rhombohedral MgY2SiO6 in R-3 | r2SCAN+rVV10 (remark: doubtful) | hole mass (harmonic mean over directions): 1.958 m_e
Ba2Au6In in Fm-3m | PET-MAD-S 1.6 (machine-learned potential) | lowest optical phonon at the zone centre (negative if imaginary): 46.63 cm⁻¹
tetragonal Ca2PdGa3Al4 in P-4m2 | DFT (PBEsol) | bulk modulus: 71 GPa
hexagonal Ti4Ni3 in P6/mmm | BEEF-vdW | density of states within about 0.2 eV of the Fermi level: 1.058 states/eV per atom
MgSn2HgTe4 in P2/m | PET-MAD-S 1.6 (machine-learned potential) | bulk modulus: 43 GPa
orthorhombic In2CuMnS4 in Pmm2 | DFT (PBEsol) | density: 4.511 g/cm³ | mean distance to the nearest neighbour: 2.365 Å
tetragonal Rh4CoNiZn6 in I4/mmm | MACE-MPA-0 (machine-learned potential) | volume: 13.3 Å³/atom
hexagonal LuNi3Si2 in P6/mmm, +1.5% (0001) biaxial strain, out-of-plane dimension fixed | DFT (r2SCAN) | density of states within about 0.2 eV of the Fermi level: 0.593 states/eV per atom | energy relative to the unstrained cell: 6.353 meV/atom | mean in-plane stress, positive in tension: 5.138 GPa
tetragonal B2GaAl2N5 in I-4m2 | PET-OMat-S+D3(BJ) (machine-learned potential) | bulk modulus: 244 GPa
monoclinic SrTa2As2O11 in Cm, at the lattice parameters of SrTa2V2O11 | hybrid DFT (HSE06) | calculated smallest direct gap: 4.216 eV
tetragonal NaBaCdAs in P4/nmm | DFT (PBEsol) | lowest optical phonon at the zone centre (negative if imaginary): 30.67 cm⁻¹
orthorhombic MgPbSn2Te4 in Cmmm | hybrid DFT (HSE06) (remark: doubtful: it includes the strain energy of another functional's geometry) | energy relative to the P2/m order: -16.30 meV/atom
orthorhombic Zn2GaSn in Pmma | HISS | calculated band gap: 0.00 eV
orthorhombic Pb2MgSbBi in Cmc21 | hybrid DFT (HSE06) | volume: 32.0 Å³/atom
trigonal Sc2GaF9 in P-3m1, under uniaxial strain of -3.6% in the [0001] direction | DFT (r2SCAN) (remark: doubtful) | hole mass (harmonic mean over directions): 3.149 m_e
trigonal BeCdHgSe3 in P3m1 | ωB97X | calculated band gap: 5.61 eV